{"formula": "amorphous Ru70Ta30 with one Ru atom replaced by Pt", "case": "mean value over the sites sampled", "xc": "RPBE on r2SCAN geometries", "remark": "the same calculation in r2SCAN missed its lab check; a learned potential made the glass; sites were chosen for an easy hop of the host's atom", "activation energy offset from ruthenium self-diffusion by vacancy hopping (migration energy difference minus vacancy binding energy) [eV]": -0.31}